Q: What does HSE06 on r2SCAN geometries give for a Zn atom (neighbours O at 2.06, 2.08, 2.26 and 2.31 Å; H at 1.67 Å; nearest metal Zn at 3.14 Å; 1.67 Å from the defect) at an O vacancy holding two H (charge 0; as two H on metals; the missing O was bonded to 2 In and 2 Zn; nearest metals Zn at 1.8 Å, Zn at 2.0 Å, In at 2.2 Å, Ga at 3.4 Å and Ga at 3.5 Å) in a-InGaZnO4 model prepared by cooling at 270 K/ps (remark: such values missed their lab check; a learned potential made the glass; includes a lasting rearrangement of the glass)?
A: The ⁶⁷Zn C_Q is -19.4 MHz and the asymmetry ηQ of the quadrupole coupling tensor is 0.38.